Simulation summary

Within transition-state theory on r2SCAN+rVV10, Mo(CO)6 adsorbed on a full inhibitor layer of aniline (bound by aniline + OH* → C6H6N* + H2O; 4.5 per nm²) on OH-terminated amorphous Al2O3 (7.2 OH nm⁻²) (1.11 nm² surface unit cell, gas-phase pressure of 10 Pa) (remark: not checked against measurements; one patch of a glass that a learned potential made; the slab has a lower form; with estimated vibrations) is found to have a log10 θeq of the intact molecule at 250 °C, neglecting reactions of -10.0.
Within transition-state theory on rev-vdW-DF2//r2SCAN+rVV10, tetrakis(dimethylamido)zirconium adsorbed on a full inhibitor layer of acetic acid (bound by AcOH + OH* → C2H3O2* + H2O; 3.4 per nm²) on amorphous SiO2 with 4.1 OH per nm² (1.45 nm² cell, gas at 10 Pa) (remark: not checked against measurements; one patch of a glass that a learned potential made; the slab has a lower form; with estimated vibrations) is found to have a log10 θeq of the intact molecule at 250 °C, neglecting reactions of -10.8.
Within transition-state theory on rev-vdW-DF2//r2SCAN+rVV10, MoCl5 adsorbed on a full inhibitor layer of CF3C2H4SH (bound by CF3C2H4SH + NH2* → C3H4SF3* + NH3; 3.4 per nm²), less one molecule per cell, on amorphous Si3N4 surface with 4.3 NH2 nm⁻² and 4.3 NH nm⁻² (1.16 nm² surface unit cell, gas-phase pressure of 10 Pa) (remark: not checked against measurements; one patch of a glass that a learned potential made; the reference layer relaxed to a lower form; the slab has a lower form; with estimated vibrations) is found to have a log10 θeq of the intact molecule at 400 °C, neglecting reactions of -7.8.
Si2Cl6 adsorbed on a full inhibitor layer of (dimethylamino)trimethylsilane (bound by SiMe3(NMe2) → SiC5H14N* + ½ H2; 2.0 per nm²) on pristine W(110) (1.48 nm² surface unit cell, gas-phase pressure of 10 Pa) was studied in transition-state theory on rev-vdW-DF2//r2SCAN+rVV10 (remark: not checked against measurements; it binds more strongly between the inhibitors; with estimated vibrations), where its log10 θeq of the intact molecule at 400 °C, neglecting reactions equals -10.7.
Within transition-state theory on r2SCAN+rVV10, (1-ethyl-1,4-cyclohexadiene)(ethylbenzene)ruthenium adsorbed on a full inhibitor layer of ethanol (bound by EtOH → C2H5O* + ½ H2; 5.7 per nm²) on bare Ru(0001) (1.57 nm² cell, gas at 10 Pa) (remark: not checked against measurements; with estimated vibrations) is found to have a log10 θeq of the intact molecule at 250 °C, neglecting reactions of -8.8.